Computed values

compound & space group & functional & net magnetization [Bohr magnetons per atom] \\
\hline
LaHgAsO & P4/nmm & PBE & 0.0 \\